## Ba2CrPaO6 (space group Fm-3m, cubic)
r²SCAN results
ΔEf: -3.30 eV atom⁻¹